[r²SCAN] orthorhombic Pt3Cu4 (Imm2, #44): abs. cross section per particle volume (small sphere in water, 400–700 nm) = 17 μm²/μm³, abs. cross section per particle volume (small sphere in water, 700–1350 nm) = 3.5 μm²/μm³
[r²SCAN] Ti6MoIr5 (Cmmm): abs. cross section per particle volume (small sphere in water, 400–700 nm) = 8.8 μm²/μm³, abs. cross section per particle volume (small sphere in water, 700–1350 nm) = 4.2 μm²/μm³